HISS gives oxygen vacancy (V_O) in the vicinity of the Al₂O₃/Al₀.₂₅Ga₀.₇₅N(0001) interface (a-Al₂O₃/Al₀.₂₅Ga₀.₇₅N(0001) Ga-face, interface 1, 0.8 Å into the a-Al₂O₃) (remark: one site in one model; a nearby site is lower; a lower state of another sort isn't counted; a lower structure may be missing; the same calculation in HSE06 missed its lab check) an E(+2/0) − EV, with EV of Al₀.₂₅Ga₀.₇₅N of 2.88 eV.
r²SCAN predicts that a vacancy of Ge next to interstitial F in zinc-blende SiGe in F-43m (an ordered alloy, in its lowest form at each charge) (remark: the spin is unsure; not checked against measurements) has a relaxation volume in charge state -1 with the Fermi level at the valence band maximum of -2.1 Å³, a trace of the relaxation volume tensor for q = -1, EF at the CBM of 0.7 Å³, a min. slope of formation energy vs. (001) biaxial tensile strain across orientational variants of the defect, q = -1, EF = VBM of 10 meV/%, an upper bound over defect orientations of the formation energy change per unit tensile biaxial strain in the (001) plane, charge -1, Fermi level at VBM of 16 meV/%, a lowest slope of formation energy vs. tensile strain among defect orientations, uniaxial stress along [110], charge -1, Fermi level at the valence band maximum of -30 meV/% and an upper limit over orientations of the formation energy vs. tensile strain slope, uniaxial stress along [110], charge -1, Fermi energy at the valence band edge of 42 meV/%.
CCSD(T)//ωB97X-D3(BJ) gives the gas-phase DI channel e⁻ + GeH(NH₂)₃ → 2e⁻ + Ge(NH₂)₃⁺ + H (remark: not checked against measurements) an Eth (thermochemical, 0 K) of 9.53 eV.
r2SCAN+rVV10 on rev-vdW-DF2 geometries gives an ordered monolayer of the aminosilane C16H34F3NSi (O-H* + R-SiMe2(NMe2) → O-SiMe2R* + HNMe2, R = 12,12,12-trifluorododecyl) on α-cristobalite SiO2(101) with 4.9 single silanols per nm² (2.45 molecules per nm², 2 per cell) (remark: this kind of calculation missed its lab check; such changes were mostly too negative) a coating-induced work function change Δφ from the vacuum level shift under flat-band conditions of -0.45 eV.
ωB97M-V//ωB97X-D3(BJ) gives the gas-phase dissociative electron attachment e⁻ + CrMe2 → CrMe + CH3⁻ (remark: not checked against measurements) an Eth (thermochemical, 0 K) of 2.01 eV.
a collision-limit estimate on CCSD(T)//PBE0-D3(BJ) gives the gas-phase reaction VOCl3 → VCl3 + O (remark: not checked against measurements; the program warned about an electronic state) an upper-limit estimate of log10(k∞ / s⁻¹) at T = 200 °C of -44.8, an upper-limit estimate of log10(k∞ / s⁻¹) at T = 300 °C of -33.8 and an upper-limit estimate of log10(k∞ / s⁻¹) at T = 400 °C of -26.1.
HSE06 on r2SCAN geometries gives a Zn atom (bonded to 4 O at 1.96 to 2.07 Å) in amorphous In-Ga-Zn oxide (In:Ga:Zn = 3:1:2) (defect-free, quenched sample 3) (remark: such values missed their lab check; a learned potential made the glass) a ⁶⁷Zn quadrupole coupling C_Q (eQV_zz/h) of 19.5 MHz.
HSE06 gives an O vacancy trapping two H in amorphous InGaZnO₄ prepared by cooling at 270 K/ps (average over sites) (remark: a learned potential made the glass; not checked against measurements; a larger cell would probably lower r2SCAN's barrier at some sites) a H₂ formation barrier from two metal-bound H (lowest single hop, charge state 0) of 1.69 eV.
rev-vdW-DF2 predicts that the band of the wag of CH2 bonded to C and N (2 modes per cell) at the reacting site after the step N-H* + Hf(NEtMe)4 → N-Hf(NEtMe)3* + HNEtMe on AlN(101̄0) surface with each top-layer Al capped by one NH₂ and each top-layer N by one H (slab model with a cell area of 0.9 nm²) (remark: the product may have lower forms) has a harmonic freq. (intensity-weighted avg.) of 1321 cm-1.
HSE06 predicts that a zirconium interstitial (Zrᵢ) in m-zirconium oxide (most stable geometry for each charge state) (remark: a doubtful state; the supercell may bias an open shell's anisotropy; not checked against measurements) has a CTL (+4/+3) referenced to the valence band edge, cell volume changed hydrostatically by -1.5% of 2.904 eV, a CTL (+4/+3) referenced to the valence band edge, cell volume changed hydrostatically by +1.5% of 3.004 eV, a defect level E(+4/+3) − Ev, (001) biaxial strain of -2% of 3.022 eV, a defect level E(+4/+3) − Ev, (001) biaxial strain of +2% of 2.971 eV, a CTL (+4/+3) referenced to the valence band edge at -1% strain, uniaxial loading along [100] of 2.952 eV and a CTL (+4/+3) referenced to the valence band edge at +1% strain, uniaxial loading along [100] of 2.933 eV.
r²SCAN predicts that carbon-site oxygen (OC) in 4H-carborundum (4H, C(h) site, q = +2) has a distance of the oxygen atom from its nominal lattice position of 0.01 angstrom.
ωB97X-D3(BJ) gives gaseous BH2I⁻ (doublet, anion of: iodoborane) an E_ZPE of 0.493 eV.
ωB97M-V/C-PCM//B3LYP-D4 gives Ge–O bond cleavage in Ge(OH)₃-OH by HF with H₃O⁺ in aqueous solution (3 additional explicit water molecules, 1 M preassociated etchant, associative pathway) (remark: this method missed its lab check) a reactant-complex free energy at 25 °C, referenced to the free reactants of 29.0 kJ mol⁻¹, a Gibbs free energy difference ΔG at 25 °C of transition state 1 (Ge-F formation accompanied by H transfer) with respect to the sum of the isolated reactants of 42.4 kJ mol⁻¹, a G_rel of the 1st intermediate (adduct, T = 25 °C, referenced to separated reactants) of 35.2 kJ mol⁻¹, a ΔG(IM2) relative to isolated reactants (adduct, T = 25 °C) of 4.1 kJ mol⁻¹, a Gibbs free energy of the third intermediate (adduct) relative to the separated reactants at 25 °C of -4.5 kJ mol⁻¹ and a ΔG(TS3, Ge–O cleavage) vs. separated reactants at 25 °C of 9.5 kJ mol⁻¹.
r2SCAN ΔSCF on r2SCAN+rVV10 geometries predicts that a C atom (in C2H6In; bonded to 3 H and In; one of 2 alike) of reacted InMe3 (split into C2H6In (on Al and Ni) and CH3 (on Al and Ni)) on clean (110)-oriented NiAl surface (at a coverage of 1.08/nm²) (remark: not checked against measurements; other products may be lower) has a shift in carbon 1s binding energy from that of carbon bonded to 3 H and In in trimethylindium vapour, on adding the work function of the surface without the adsorbate of -1.40 eV, an initial-state part of the C 1s shift (relative to C bonded to 3 H and In in gaseous InMe3, after adding the adsorbate-free surface's work function) of 0.75 eV and a final-state (screening) part of the C 1s shift (relative to C bonded to 3 H and In in gaseous InMe3, after adding the adsorbate-free surface's work function) of -2.15 eV.
r2SCAN+rVV10 gives a surface Ru atom (bonded to 9 Ru, and to C of the adsorbate; 1.2 Å below the adsorbate-free surface's top heavy atom; one of 3 alike) beside reacted hexafluorobutadiene (split into F (on Ru) and C4F5 (on O and Ru)) on (2×2)-O/Ru(0001) (0.25 ML, hcp hollow) (at a coverage of 0.99/nm²) (remark: other products may be lower) a shortest Ru–Ru bond length of 2.55 angstrom, a largest bond length d(Ru–Ru) of 2.76 angstrom and a length of the Ru-C bond to the adsorbed species of 2.08 angstrom.
ωB97X-D3(BJ) predicts that the pre-reaction complex of the gas-phase protolysis NbF₅ + (CH₃)₃CNH₂ → Nb((CH₃)₃CNH)F₄ + HF (in the singlet electronic state) has an entropy minus the summed entropies of the isolated reactants, all at 1 bar and 298 K of -173.6 J/(mol K) and a net Hirshfeld charge on the first reactant moiety of -0.26 e.
optB88-vdW//rev-vdW-DF2 gives a (111)-oriented surface of cubic ruthenium monosilicide (RuSi) in Pm3̄m, #221 (outer planes as cut: Si/Ru/Si/Ru at depths of 0.0/0.8/1.7/2.5 Å) (remark: not checked against measurements) a vacuum work function of 5.10 eV.
r²SCAN predicts that O interstitial in amorphous In-Ga-Zn-O (In:Ga:Zn = 2:1:1) (at a site where it relaxes in charge state 0 to a peroxide ion, with O–In bonds of 2.25, 2.27 and 2.28 Å on one O and 2.15 and 2.59 Å on the other) (remark: a learned potential made the glass; not checked against measurements, and a related check on crystals missed; a single hole may be bound too weakly; one site in one model; a lower form of another sort isn't counted) has an effective correlation energy U of -0.29 eV.
HSE06 + Boltzmann transport with a constant relaxation time gives Ca2Rh5B4 in Fmmm (r2SCAN structure, axes a < b < c) (remark: the same calculation in r2SCAN missed its lab check on Hall coefficients for a constant mean free path) a low-field ordinary Hall constant at 295 K for a field applied along the a direction (positive if hole-like) of 3.42 ×10⁻¹⁰ m³/C, a normal Hall coefficient at 295 K (low field along b, negative for n-type conduction) of 7.60 ×10⁻¹⁰ m³/C, a low-field ordinary RH (295 K, H ∥ c) of 3.94 ×10⁻¹⁰ m³/C and an ordinary ⟨RH⟩ (295 K, B → 0, orientation average) of 4.99 ×10⁻¹⁰ m³/C.
r²SCAN predicts that Al₀.₇₅Sc₀.₂₅N (wurtzite), La content 16.7% of cation sites ((0001) film, in-plane biaxial strain -2%, a single quasi-random Al₂₈Sc₁₂La₈N₄₈ configuration) (remark: the same calculation in r2SCAN+rVV10 missed its lab check) has a squared thickness-mode coupling factor k_t² of 5.5 %.
r2SCAN+rVV10 gives MoO2Cl2 adsorbed on a full inhibitor layer of trimethoxy(propyl)silane (bound by Si(nPr)(OMe)3 + H* → SiC5H13O2* + CH4O; 1.6 per nm²) on non-crystalline Ta₂O₅ with 4.7 surface OH groups per square nanometer (1.27 nm² periodic slab model) (remark: not checked against measurements; one patch of a glass that a learned potential made; the slab has a lower form) a non-dissociative adsorption energy (negative if bound) of -0.98 eV.
scalar-relativistic PBE0 gives an isolated pair of neutral As and Os atoms (lowest electronic state found, relative to the separate atoms) (remark: not checked against measurements) a pair potential V(r) at r = 0.8 Å of 504.7 eV and a pair potential V(r) at r = 0.9 Å of 308.7 eV.
PBEsol gives the Σ39 (752)[-111] symmetric tilt grain boundary in bcc Ta (remark: the same calculation in r2SCAN missed its lab check) an excess energy of the grain boundary per unit area of 1.397 J/m².
TASK gives a three-coordinated Si dangling-bond site (all three neighbours Si) near the interface of La-doped HfO₂/SiO₂ on a Si(001) substrate (0.7 Å above the lower Si(001)/SiO₂ interface, in the Si, interface 4) (remark: one site in one model; the same calculation in HSE06 failed its lab check) a Fermi energy relative to the Si VBM at which charge states 0 and -1 are equally stable of 0.94 eV.
r2SCAN+rVV10 gives the reaction SiH4(g) + H* → SiH3* + H2(g) (exchange with a surface group; the molecule's Si atom gives one of its own H atoms to the leaving group, and takes the surface's) at a surface Ge atom on Ge(110)-H surface (1.36 nm² simulation cell) a lower bound on the magnitude of the imaginary frequency at the transition state of 1036 cm-1.
one-shot HSE06 on r2SCAN+rVV10 orbitals and geometries predicts that an unsupported (101̄0) nanosheet of 6 cation layers taken from the wurtzite polymorph of GaN (P6_3mc) (double-sided adsorption, 5 H₂O per side per (2×1) cell of 33 Å²) (remark: the same calculation in r2SCAN+rVV10 missed its lab check) has a surface energy σ (mean of both faces, relative to the crystal and free H2O at 0 K) of -1.26 J/m² and an energy of adsorption on the initially bare film, per H₂O (negative when energetically favoured) of -1.258 eV.
LAK predicts that CsCl-type ScRu (remark: not checked against measurements) has an areal ballistic conductance for transport normal to the (001) plane of 1.00 ×10¹⁵ S/m², an areal ballistic conductance for transport normal to the (110) plane of 1.14 ×10¹⁵ S/m², an areal ballistic conductance for transport normal to the (111) plane of 1.19 ×10¹⁵ S/m² and a ballistic conductance per area, mean over all planes of 1.12 ×10¹⁵ S/m².
RPBE//rev-vdW-DF2 gives CH₃CH/ε-TaN(101̄1) (N-terminated surface) (remark: the same calculation in rev-vdW-DF2 missed its lab check) a ΔEf [CH₄(g)/H₂(g) reference] of 1.33 eV.
RPBE//r2SCAN+rVV10 gives the reaction C5H13O2Si* → C3H7* + C2H6O2Si* at a full inhibitor layer of trimethoxy(propyl)silane (bound by Si(nPr)(OMe)3 → SiC5H13O2* + CH3O*; 1.3 per nm²) on bare (001) face of TiSi₂ in the C54 structure (Strukturbericht notation) (1.57 nm² periodic slab model) (remark: r2SCAN+rVV10 missed its lab check on layers' densities and losses; the slab has a lower form) a reaction barrier of 1.73 eV.
HSE06 on r2SCAN+rVV10 geometries predicts that a free-standing (100) film of 8 cation layers cut from polar orthorhombic (Pca21) Hf0.5Zr0.5O2 (polar axis c, Hf and Zr in alternate planes, with 2 H2O taken up on each face per 26 Å² cell) (remark: not checked against measurements) has an excess energy over the bulk monoclinic (P21/c) polymorph and free H₂O molecules at 0 K of 67.1 meV per cation and an E_rel of the parent crystal (reference: bulk monoclinic P21/c) of 66.5 meV per cation.
transition-state theory on HSE06-D3(BJ)//r2SCAN+rVV10 predicts that GeH4 adsorbed on non-crystalline HfO₂ with 6.7 surface OH groups per square nanometer (1.19 nm² periodic slab model) (remark: not checked against measurements; one patch of a glass that a learned potential made) has a molecular desorption activation energy from the local Arrhenius slope at 250 °C of 0.41 eV, a log10 k_des (k_des in s⁻¹) for desorption of the intact molecule at 150 °C of 9.0, a log10 k_des (k_des in s⁻¹) for desorption of the intact molecule at 250 °C of 10.0, a log10 k_des (k_des in s⁻¹) for desorption of the intact molecule at 350 °C of 10.6 and a log10 k_des (k_des in s⁻¹) for desorption of the intact molecule at 450 °C of 11.0.
ωB97M-V/SMD//B3LYP-D4 predicts that the aqueous cleavage of the Si-O bond of SiF3-OSi(CH3)3 (a cluster model of a silylated oxide or low-k film) by F⁻ (3 additional explicit water molecules, 1 M etchant, associative mechanism) (remark: this method missed its lab check) has an electronic energy ΔE of the first intermediate (an adduct) with the separated reactants as zero of -91.6 kJ mol⁻¹, a ΔEel(TS2, Si–O formation) vs. separated reactants of -73.6 kJ mol⁻¹, an electronic energy of the second intermediate (adduct) relative to the isolated reactants of -95.8 kJ mol⁻¹, a ΔE_elec of the third TS (3 H transfers) relative to the isolated reactants of -47.0 kJ mol⁻¹, an electronic energy of INT3 (adduct) relative to the separated reactants of -83.4 kJ mol⁻¹ and an E_elec rel. to isolated reactants (TS4, Si-O breaking) of -66.8 kJ mol⁻¹.